Computed values

Sn3Ge3S2Te4 [Cm] by SevenNet-0 (machine-learned potential) → formation energy -0.2 eV per atom
HfSn4Se10 [P-3m1] by SCAN+rVV10 (remark: doubtful: it includes the strain energy of another functional's geometry) → formation energy -0.6 eV per atom
Zr3O [P6322] by r2SCAN → formation energy -1.5 eV per atom
ordered AlP0.2As0.2Sb0.6 [Imm2] by LDA (remark: doubtful: it includes the strain energy of another functional's geometry) → formation energy -0.3 eV per atom